r2SCAN run on triclinic K4O5U (No. 2) finished: bulk over shear modulus = 1.83, longitudinal sound speed = 4.14 km/s, transverse sound speed = 2.33 km/s, mean sound speed = 2.59 km/s, Debye temperature = 295 K, minimum lattice thermal conductivity = 0.71 W/(m K)
r2SCAN run on Ba6MgZn5 (Cmmm) finished: mean Bader basin volume (Ba) = 32.3 Å³, mean Bader basin volume (Mg) = 37.2 Å³, mean Bader basin volume (Zn) = 38.1 Å³